Computed values

free-standing (100) slab of polar orthorhombic (Pca21) ZrO2 with 6 cation layers, polar axis c, 1×2 cell, bare, doped with 2 N for O and 1 O vacancy per 51 Å² cell, dopants in the outermost cation layer; r2SCAN+rVV10 (remark: this method missed its lab check; the doped film is only metastable; the doped film is only metastable with the dopants in the middle); segregation energy relative to the middle of the film (negative if favorable): -0.332 eV per N
substrate-free HfO2 film 6 cation layers thick, cut parallel to the (101) plane of the tetragonal P42/nmc crystal, indexed on a 3.6 × 3.6 × 5.2 Å cell, bare, doped with 1 N for O and 1 F for O per 45 Å² cell, dopants in the second cation layer; one-shot HSE06 on r2SCAN+rVV10 orbitals and geometries (remark: the same calculation in r2SCAN+rVV10 missed its lab check; includes the doped film's leaving its phase; the doped film is only metastable with the dopants in the middle); segregation energy relative to the middle of the film (negative if favorable): -1.434 eV per N
unsupported (-111) nanosheet comprising 6 cationic layers of m-Hf0.5Zr0.5O2 (P21/c), Hf and Zr in alternate planes, bare, doped with 2 N for O and 1 O vacancy per 44 Å² cell, dopants in the second cation layer; r2SCAN on r2SCAN+rVV10 geometries (remark: the same calculation in r2SCAN+rVV10 missed its lab check; includes a move of the O vacancy to the surface); segregation energy relative to the middle of the film (negative if favorable): -0.434 eV per N